Pd3Pt (P-6m2, no. 187) | r2SCAN | ρ_ph(300 K) in the ab plane 15.53 μΩ-cm | phonon-limited electrical resistivity ρ_c at 300 K 33.96 μΩ-cm | dimensionless electron–phonon coupling λ_el-ph 0.564 | electron mean free path at 300 K 4.028 nm
ZnPt6Sc (P4/mmm, no. 123) | r2SCAN | ρ_ph(300 K) in the ab plane 17.31 μΩ-cm | phonon-limited electrical resistivity ρ_c at 300 K 21.49 μΩ-cm | dimensionless electron–phonon coupling λ_el-ph 0.421 | electron mean free path at 300 K 6.457 nm
Mo4Ti3 (R3m, no. 160) | r2SCAN | ρ_ph(300 K) in the ab plane 43.17 μΩ-cm | phonon-limited electrical resistivity ρ_c at 300 K 44.60 μΩ-cm | dimensionless electron–phonon coupling λ_el-ph 0.616 | electron mean free path at 300 K 2.879 nm
CuCaBa (P4/nmm, no. 129), at the lattice parameters of BaCaZn | PBEsol | ρ_ph(300 K) in the ab plane 46.18 μΩ-cm | phonon-limited electrical resistivity ρ_c at 300 K 53.03 μΩ-cm | dimensionless electron–phonon coupling λ_el-ph 0.483 | electron mean free path at 300 K 4.195 nm